stibnite Sb2S3 [Pnma], Mo at an interstitial site (Mo(i)) | HSE06 (remark: a lower state may be missing; less sure for a partly filled d or f shell; this method missed its lab check) | transition level (5+/3+) above Ev: 0.45 eV | transition level (5+/3+) below Ec: 1.39 eV | triple acceptor level (2-/3-) above Ev: 1.51 eV | triple acceptor level (2-/3-) below Ec: 0.32 eV